First-principles data

When an O vacancy near the interface of amorphous Al2O3 on β-Ga2O3(-201) (1.1 Å into the β-Ga2O3 from interface 1, at a site bonded to 3 Ga, Fermi level at the VBM of β-Ga2O3, against O2 molecules) is calculated with r2SCAN (remark: one site in one model; not converged with the cell's size; not checked against measurements), the defect formation energy in charge state +2 is 1.50 eV.